DFT results

At the HSE06 level, Al on Si's site next to S on Si's site in diamond cubic Si (Fd-3m) (charge 0, spin 1/2, about Cs symmetry, nucleus: Si with 4 Si at 2.35 to 2.36 Å, 5.77 Å from the atom with the most spin, mean of 2 alike) (remark: the isotropic part lacks core polarization) shows an isotropic ²⁹Si hyperfine coupling a of -31.5 MHz and an axial ²⁹Si hyperfine coupling b (A∥ = a + 2b) of -1.64 MHz.